Formula & Case & Functional & Remark & Quadrupole coupling C_Q of ¹¹⁵In [MHz] & Field-gradient asymmetry η \\
\hline
a-InGaZnO (In:Ga:Zn = 3:2:1) & In atom (bonded to 5 O at 2.11 to 2.27 Å), defect-free, melt-quenched sample 7 & r2SCAN meta-GGA & such values missed their lab check, which had only other elements; a learned potential made the glass & 176 & 0.27 \\